Simulation summary

At the DFT (r2SCAN) level, Nb<sub>3</sub>Te<sub>2</sub> (space group P2<sub>1</sub>/m) shows a wavelength of the dip in R(λ) of 410 nm and a dip reflectance of 45 %. At the DFT (r2SCAN) level, SrTaO<sub>2</sub>N (space group Cc) shows an electron mass in a direction 2° away from the perpendicular to the b–c plane of 0.42 mₑ, a m<sub>e</sub>* at 2° from c of 0.60 mₑ and an electron effective mass m<sub>e</sub>* along the b direction of 0.90 mₑ.